Simulation summary

Compound, Case, Theory, Remark, "Highest occupied level of the slab (before the step, relative to vacuum) [eV]", "Lowest unoccupied level of the slab (before the step, relative to vacuum) [eV]"
"bare Si(100), with buckled dimers (p(2×2))", "reaction AlMe3 → AlMe2* + Me* (dissociative adsorption), periodic cell with a 1.18 nm² cross section", r2SCAN+rVV10, "its k-points omit Γ, so the gap may be too wide", -5.35, -4.90